SrCoF6 (R-3) / DFT-HSE06 / sizes of the largest moments within atomic spheres (Co): 0.92 μB